According to TM, CsCdBiBr6 (space group P312) has a formation energy from the elements of -1.22 eV atom⁻¹. According to MACE-MPA-0 (machine-learned potential), AgCuY2Se4 (space group Pm) ((001) biaxial strain, ε_∥ = +2.4%, ε_⊥ = 0) has an E_strain of 11.23 meV/atom and a mean biaxial stress (tension positive) of 2.777 GPa. According to hybrid DFT (HSE06), YNa3Cl6 (space group R-3) has a theoretical E_g of 6.90 eV. At the PBEsol+DMFT level, NaPrRuH6 (space group P42/mmc) (remark: 4f levels left out) shows a theoretical E_g of 2.25 eV.